Calculations on a lead dopant on an aluminum site in InAlB4N6 [P3m1] (1-in-4 replacement) with r²SCAN (remark: doubtful) yield a net magnetic moment of the simulation cell (spin only) of 0.125 μB and a maximum atom-resolved spin moment of 0.093 μB. With PBEsol, we obtain for a rhodium dopant on a copper site in stannite Cu2HgSnSe4 [I-42m] (1-in-8 replacement) (remark: doubtful: the moment doesn't fit the electron count, so bands are partly filled on this k-mesh) a net magnetic moment of the simulation cell (spin only) of 0.519 μB and a maximum atom-resolved spin moment of 0.208 μB. Calculations on Na substituting for Al (site 1 of 2) in SrAl4O7 [C2/c] (1 in 8) with PBEsol yield a net magnetic moment of the simulation cell (spin only) of 2 μB and a maximum atom-resolved spin moment of 0.519 μB. Calculations on NaMg7C12 [C2/m] (dopants on nearby sites) with HSE06 yield a net magnetic moment of the simulation cell (spin only) of 2 μB and a maximum atom-resolved spin moment of 0.112 μB.